First-principles data

| Formula | Case | Functional | Ground-state q_Bader(Cd) [e] | Change in Cd Bader charge relative to the perfect crystal [e] |
|---|---|---|---|---|
| CdTe (cadmium telluride) | Pb_Cd, charge +2, atom: Cd with 4 Te at 2.81 to 2.93 Å, 4.7 Å from the defect | r²SCAN | 0.59 | -0.01 |